DFT results

Within BLYP+D3, LaFCl2 (R3m) is found to have a V/N of 24 Å3/atom. ordered Ga0.2Al0.8N (Imm2) was studied in PET-OMAD-S (machine-learned potential), where its ΔH_f equals -1.3 eV per atom. Hg2At3Br (Cm) was studied in r²SCAN+D3(BJ), where its ω_max(Γ) of the simulation cell equals 208.7 cm⁻¹ and its energy of mixing ΔE_mix (reference states: HgAt2 and HgBr2, both in space group Cmc21) equals 4.161 meV per atom. Na5PS (P4/mmm) was studied in PBEsol, where its second-order elastic constant C33 equals 43.20 GPa, its second-order elastic constant C44 equals 25.69 GPa, its Hill-averaged Poisson ratio equals 0.223, its polycrystalline P-wave velocity equals 5.312 km s⁻¹, its polycrystalline transverse sound velocity equals 3.172 km s⁻¹ and its Debye temperature from elastic constants equals 374.1 K. Bi2HfBa (R-3m) was studied in PBEsol, where its lowest optical-branch frequency at the BZ center (negative for an imaginary mode) equals 73.61 cm⁻¹. Within r²SCAN+SOC, InK3Br4 (I4/mmm) (+3.6% biaxial strain in the (001) plane) is found to have a V/N of 38 Å3/atom. InCuTeS (Cc) was studied in optB88-vdW (remark: doubtful: the gap is so narrow that the bands may be inverted), where its harmonic average of the effective mass of holes over crystal directions equals 0.399 m₀. Within r²SCAN, TaZrMn4 (F-43m) (remark: doubtful) is found to have a V/N of 14 Å3/atom.